Calculated properties

formula; system; method; remark; N 1s binding energy minus that of N bonded to N in gaseous N2 [eV]
fluorinated monoclinic HfO2(001), with 7.6 bridging F per nm²; N atom (bonded to N, and to Hf of the surface) of intact adsorbed N2, coverage 0.95 per nm²; HSE06 ΔSCF on r2SCAN+rVV10 geometries; "not checked against measurements; one of several forms of this termination; the surface is metastable, as it has a lower form; less sure, as electrons probably drifted into a level that the hole pulls down"; -0.63